4H-SiC (P63mc), In on C's site, 4H polytype, hexagonal (h) C site, charge +2, 3 unpaired electrons, no free-carrier scattering, 1e20 defects/cm³
functional: HSE06 (partly with r²SCAN force constants) + T-matrix and Boltzmann transport
remark: the same calculation in r2SCAN missed its lab check on dopants that give free carriers; the defect's scattering is probably a little low; leaves out scattering by the defect's spin or reorientation; from a small supercell, whose images affect the defect strongly
mean defect-induced phonon scattering rate at 2 THz: 4.4 ns⁻¹
mean defect-induced phonon scattering rate at 3 THz: 930 ns⁻¹
mean defect-induced phonon scattering rate at 4 THz: 41 ns⁻¹
mean defect-induced phonon scattering rate at 6 THz: 46 ns⁻¹
mean defect-induced phonon scattering rate at 8 THz: 150 ns⁻¹
mean defect-induced phonon scattering rate at 12 THz: 140 ns⁻¹